Calculations on Os impurity in niobium nitride (NbN) (P6̄m2, no. 187) (rich limits set by the pure elements or spontaneous vacancies, ignoring other compounds) with PBEsol on r2SCAN geometries (remark: the same calculation in r2SCAN missed its lab check; may not be converged with the cell's size; this route is in doubt) yield an activation energy for N-vacancy-mediated diffusion at equilibrium under Nb-rich conditions, referenced to the most stable site of 7.16 eV and an equilibrium activation energy for diffusion by the N vacancy mechanism, relative to its most stable site (N-rich limit) of 15.15 eV.
With r2SCAN+rVV10//rev-vdW-DF2, we obtain for CH₃ on Si-terminated tetragonal WSi₂(112) in the presence of preadsorbed oxygen (12.9 × 10¹⁴ atoms/cm²) (1.24 nm² cell) (remark: the same calculation in rev-vdW-DF2 missed its lab check on clean surfaces; the surface itself rearranges; may include a further rebuilding of the surface) an adsorption energy ΔE_ads (exothermic negative) of -2.42 eV and a change in adsorption energy relative to the clean surface (positive = weaker binding) of 0.45 eV.
With rev-vdW-DF2, we obtain for the MoO₂Cl* → MoOCl* + O* step on Mo₃Si(110) with Si termination and 8.9 O per nm² preadsorbed (1.35 nm² cell) (remark: this method missed its lab check on clean surfaces' barriers; the surface itself rearranges; the layer rearranges into a higher form than its reference, and a lower one may exist; the layer has a lower arrangement that the search missed; the barrier may be far too high, as the path may not begin at the reactant's lowest pose) an activation barrier relative to the adsorbed reactant of 0.60 eV.
Calculations on one impact of a neutral 25 eV He atom on bare W(100) slab (incident along the normal, on a line that passes 1.86 Å from W at the top and 1.99 Å from W at the top, slab at 0 K) with PBEsol molecular dynamics (remark: not checked against measurements; the slab relaxed to another structure in this functional; one trajectory, not a mean) yield a relaxed depth of the retained He under the host's uppermost atom, negative when above of -3.9 Å, a distance from the He that stays to the nearest W atom (after relaxing) of 4.24 Å and a number of the slab's bonds left broken between the atoms that remain, after relaxing of 0.00.
With ωB97M-V/SMD//B3LYP-D4, we obtain for the second transition state (TS2) for breaking the Si-N bond of the Si3N4 model cluster Si(NH₂)₃-NH₂ with HF₂⁻(aq) (6 further explicit waters, etchant at 1 mol/L, associative path; at this point: Si-N breaks) a Wiberg bond order between the central Si and the leaving N of 0.07, an IAO-derived charge of the silicon center of 1.85 e and a leaving-nitrogen IAO charge of -0.86 e.
Calculations on an O atom (neighbours Zn at 1.92 Å (which has 4 O), Zn at 1.95 Å (4 O), In at 2.02 Å (5 O)) in amorphous In-Ga-Zn-O (In:Ga:Zn = 1:1:2) (defect-free, quenched sample 5, 1 eV broadening, energy scale calibrated to ZnO's measured peak) with LAK with a full core hole on r2SCAN geometries (remark: such values missed their lab check; a learned potential made the glass) yield an O K-edge onset energy (σ = 0.25 Mb) of 530.84 eV, an absorption-weighted mean photon energy ⟨E⟩ at the O K edge from 528 to 548 eV of 538.57 eV, an O K-edge XAS peak position (1st of 4 peaks) of 532.6 eV, an E_peak (O K-edge XAS, 2nd of 4 peaks) of 534.7 eV, an energy position of peak 3 of 4 in the O K-edge absorption spectrum of 538.2 eV and an oxygen K-edge absorption peak energy (4th of 4 peaks) of 545.4 eV.
With harmonic transition-state theory on r2SCAN+rVV10//rev-vdW-DF2, we obtain for Si₂H₆* dissociation into SiH₃SiH₂* + H* on the Rh(211) surface at an acac coverage of 1.7 nm⁻² (1.78 nm² cell, acac: acetylacetonate) (remark: the same calculation in rev-vdW-DF2 missed its lab check on clean surfaces' barriers; it may split as it lands; only an estimate, as no saddle converged; the slab's lower magnetic state isn't used) a log10 of the rate constant of the forward reaction in s⁻¹ at 200 °C of -6.7, a log10 of the rate constant of the forward reaction in s⁻¹ at 300 °C of -3.5 and a log10 of the rate constant of the forward reaction in s⁻¹ at 400 °C of -1.2.
With HSE06 (partly with r2SCAN force constants) + T-matrix, we obtain for Fe on the Al site (Fe_Al) in aluminum arsenide (AlAs) (charge -1, 4 unpaired electrons) (remark: not checked against measurements; the defect's scattering is probably a little low; a charged defect's resonance can depend on the cell's size; leaves out scattering by the defect's spin or reorientation) a first (lowest) phonon-scattering resonance frequency, from phase shifts, whether sharp or broad of 2.2 THz.
Calculations on the band of the O-H stretch of hydrogen-bonded OH bonded to Si (the 3rd highest in wavenumber of 3 such; one mode per cell) at the reacting site after the step O-H* + SiMe3(OEt) → O-SiMe2(OEt)* + CH4 on amorphous SiO₂ surface with 4.1 OH groups per nm² (1.5 nm² cell) with r2SCAN+rVV10 (remark: not checked against measurements; one small patch, and a learned potential made the glass; the product may have lower forms) yield an IIR per cell (E ⊥ surface) of 78 km/mol.
Calculations on a Ga atom (bonded to 4 O; 3.94 Å from the defect) at an O vacancy with one H 2.3 Å away (charge -1; as H on metal; the missing O was bonded to 3 In and 1 Ga; the metals nearest to the vacant site are In at 1.9 Å, In at 1.9 Å, Ga at 2.1 Å, In at 2.6 Å and Ga at 3.6 Å) in amorphous InGaZnO4 with r²SCAN (remark: such values missed their lab check; a learned potential made the glass; it may ionize in a larger cell; metals trap two of the electrons, and in HSE06 such forms are almost never as stable as charge +1) yield a gallium-71 quadrupolar coupling C_Q of -15.8 MHz and an electric field gradient asymmetry parameter of 0.80.
Calculations on polar orthorhombic (Pca21) ZrO2 with Mg on 6.25% of the cation sites and Nb on 12.5% of the cation sites (stress-free, one quasi-random Zr26Nb4Mg2O64 cell, single domain, axis 1 the long one and 3 along the polarization as counted from fluorite) with HSE06 (remark: not checked against measurements) yield a piezoelectric strain coefficient d33 of -1.9 pm/V, a piezoelectric strain coefficient d31 of -10.0 pm/V, a piezoelectric strain coefficient d32 of -2.4 pm/V, a piezoelectric strain coefficient d15 of -6.9 pm/V, a piezoelectric strain coefficient d24 of 8.6 pm/V and a d33,f of a substrate-clamped film along the c axis of -4.41 pm/V.
Calculations on gaseous PH2(SiMe3) (name: (trimethylsilyl)phosphine) with G0W0@ωB97X-D3(BJ)//ωB97X-D3(BJ) (remark: not checked against measurements) yield a BE of occupied level 11 (levels counted from the highest, degeneracies grouped) of 22.2 eV and a BE of occupied level 12 (levels counted from the highest, degeneracies grouped) of 23.1 eV.
Calculations on dissolved Sb in WC (P-6m2) (rich limits set by the pure elements or spontaneous vacancies, ignoring other compounds) with RPBE on r2SCAN geometries (remark: not checked against measurements) yield an equilibrium Ea for interstitial diffusion from the ground-state site, W-rich of 10.76 eV and an equilibrium Ea for interstitial diffusion from the ground-state site, C-rich of 11.16 eV.
With r2SCAN+rVV10, we obtain for the reaction AlMe3 → AlMe2* + Me* (dissociative adsorption) on bare Pt(111) (1.07 nm² cell) (remark: this method missed its lab check on barriers; a higher saddle may lie on the way; its electronic state is in doubt; other bonds change too; the saddle covers only a later part of the step) a forward barrier from the beginning of the reaction path of 0.05 eV and a TS energy vs. separated reactants of -3.01 eV.
Calculations on a surface O atom (bonded to Cu, and to C and Al of the adsorbate; 1.2 Å above the adsorbate-free surface's top heavy atom) beside reacted AlEt3 (split into C4H10Al (on Cu and O) and C2H5O (with O from the slab, with no bond to the surface)) on bare, unpassivated (111) Cu₂O (coverage 0.81 per nm²) with PBEsol ΔSCF on r2SCAN+rVV10 geometries (remark: its lab check passed, but had no case like this; another termination may be more stable; the surface is metastable, as it has a lower form; other products may be lower) yield a BE(O 1s) relative to E_vac of the surface prior to adsorption (single-line experimental calibration) of 537.22 eV and an O 1s chemical shift referenced to the substrate's own O 1s line of 1.21 eV.
Calculations on an O atom (neighbours Ga at 1.83 Å (which has 3 O), In at 2.06 Å (6 O), In at 2.10 Å (5 O); 2.4 Å from the defect) at an O vacancy holding one H (charge -1; as H on metal; the missing O was bonded to 1 In and 3 Ga; nearest metals In at 1.5 Å, Ga at 1.7 Å, Ga at 2.1 Å, Ga at 2.7 Å and Ga at 3.0 Å) in amorphous In-Ga oxide (In:Ga = 1:1) with HSE06 on r2SCAN geometries (remark: such values missed their lab check; a learned potential made the glass; metals trap two of the electrons, and in HSE06 such forms are almost never as stable as charge +1; includes a lasting rearrangement of the glass; the sign means little, as η is near 1) yield a NQCC C_Q for ¹⁷O of -4.36 MHz and an electric field gradient asymmetry parameter of 0.92.